Crystal & Symmetry & System & Method & Remark & Result \\
\hline
Sr2Ca4Te5Se & C2/m & - & PBEsol & doubtful & m$_{e}$* 0.34 m_e \\
BaAg$_{5}$ & F$\bar{4}$3m & - & MS2 & - & mean density of states in a window of roughly ±0.2 eV centred on E$_{F}$ 0.634 states/eV per atom \\
CoRh2Ir & I-4m2 & - & r²SCAN & - & magnetic moment 0.7 Bohr magnetons per atom \\
InGaPAs & P3m1 & - & r²SCAN & - & cell volume per atom 24 Å³/atom \\
AgMg$_{2}$GaS$_{4}$ & I$\bar{4}$2m & - & PBEsol & - & static dielectric constant 8 \\
MgZrIrCo & F-43m & +3% biaxial strain in the (110) plane, other dimensions held & HSE12 & - & frequency of the lowest Γ-point optical mode (negative values denote imaginary frequencies) 165.9 cm⁻¹ \\
Ga$_{5}$AlP$_{6}$ & P31m & - & PBEsol & - & frequency of the lowest Γ-point optical mode (negative values denote imaginary frequencies) 77.04 cm⁻¹; mean κ$_{lat}$ (T = 300 K) 62.84 W/m-K; κ$_{L}$ perpendicular to c at 300 K 63.84 W/m-K; κ$_{L}$,c(300 K) 60.85 W/m-K; isotopically pure lattice thermal conductivity κ$_{pure}$ at 300 K, averaged over x, y and z 65.12 W/m-K \\
Hg$_{2}$Zn$_{3}$S$_{3}$Te$_{2}$ & R3m & - & PET-MAD-S 1.6 (machine-learned potential) & without LO-TO splitting & ω$_{max}$(Γ) 319 cm⁻¹ \\
AgLaO$_{2}$ & P6$_{3}$/mmc & - & HSE06 & - & theoretical band-gap energy 2.6 eV \\
IrPTe & Pca21 & - & r²SCAN & - & D$_{calc}$ 10.40 g/cm^3; avg. NN distance r$_{NN}$ 2.429 Å; lattice parameter along the a axis 6.065 Å; b lattice parameter 6.101 Å; lattice constant c 6.056 Å; average distance from the P site to its 4 nearest neighbors 2.427 Å \\
HfNb2N & P4/nmm & +3% biaxial strain in the (001) plane & PBEsol & without LO-TO splitting & ω$_{max}$(Γ) 584 cm⁻¹ \\
SnGe$_{3}$ & R3m & (0001)-plane biaxial strain: +0.5% & optB88-vdW & - & mean density of states in a window of roughly ±0.2 eV centred on E$_{F}$ 0.090 states/eV per atom; strain energy per atom 0.567 meV/atom; mean biaxial stress (tension positive) 0.604 GPa \\
Cu7Ag & Fm-3m & - & HSE06 & - & mean density of states in a window of roughly ±0.2 eV centred on E$_{F}$ 0.252 states/eV per atom \\
K$_{2}$Tl$_{3}$InCl$_{6}$ & C2 & - & PET-OMAD-S (machine-learned potential) & - & cell volume per atom 31 Å³/atom \\
SnSi$_{3}$CGe$_{3}$ & Amm2 & - & HSE06 & - & cell volume per atom 19 Å³/atom \\
BaSrW$_{2}$O$_{8}$ & I$\bar{4}$ & - & PBEsol & - & average high-frequency dielectric constant 3.585; direction-averaged n(0) 1.893; optical anisotropy Δn (n$_{e}$ − n$_{o}$) 0.007 \\